Compound; Space group; System; Method; Remark; Result
TeO2; C2/c; O vacancy; r2SCAN+rVV10 with HSE06 band edges; -; "(2+/0) thermodynamic transition level above the valence band edge 1.48 eV; (2+/0) thermodynamic transition level below the conduction band edge 2.29 eV; (0/2-) thermodynamic transition level above the valence band edge 3.01 eV; (0/2-) thermodynamic transition level below the conduction band edge 0.76 eV"
Sr6CaHfB6O18; #148; v(O) defect, 18f (0.01, 0.26, 0.19), growth conditions giving the lowest defect formation energy; r2SCAN with HSE06 band edges; -; energy of defect formation with the Fermi level at the gap centre 0.93 eV
IrSiS; #14; H(i) defect; DD-RSH-CAM; further charges may be stable; "(1+/1-) thermodynamic transition level above the valence band edge 1.11 eV; (1+/1-) thermodynamic transition level below the conduction band edge 0.51 eV"
indium manganite (MnInO3); #194; (10-10) slab, MnO2 termination above In2O2; r2SCAN+U; -; "ESS − EV (filled surface states) 0.19 eV; scalar surface stress ½ Tr f (positive if tensile) 1.0 N/m"
Ag2VO6As; #2; Gd(Ag) defect, 2i position, fractional coordinates 0.11, 0.39, 0.21; r2SCAN with HSE06 band edges; further charges may be stable; "ZPL energy for hole capture by the +1 charge state 1.90 eV; lattice reorganization energy λ (h⁺ capture, initial q = +1) 0.54 eV; average phonon energy for hole capture in charge state +1 70 meV; classical hole capture barrier (q = +1) 0.85 eV; luminescence peak if a centre of charge +1 captures a hole radiatively 1.36 eV; emission linewidth at 300 K for hole capture by the +1 charge state 0.49 eV"
titanium niobium nitride Ti7NbN8; #225; (110) slab, Ti3NbN4 termination above Ti4N4; r2SCAN; -; vacuum work function 3.13 eV
SnB2O3F2; #157; F(O) defect, growth conditions giving the lowest defect formation energy; r2SCAN+rVV10 with HSE06 band edges; further charges may be stable; energy of defect formation with the Fermi level at the gap centre 1.22 eV
Cu2BaSiSe4; #154; -; r2SCAN; -; formation energy per atom -0.92 eV/atom